Calculated properties

Calculations on the 121Sb nuclear gamma resonance (NGR) spectrum of TbPdSb₂ (P4/nmm, no. 129) with r²SCAN yield a mean IS (vs. InSb) of -0.21 mm/s.
With r²SCAN+rVV10, we obtain for the 121Sb Mössbauer spectrum of Eu11Zn6Sb12 (C2/m) a mean IS (vs. InSb) of 1.07 mm/s.